1. Zr2Zn (I4/mmm), face: (0 0 1), rich: Zr: r²SCAN minimum surface energy among (001) terminations at the Zr-rich end of the chemical potential range 1.50 J/m², work function of the most stable (001) termination in the Zr-rich limit 3.62 eV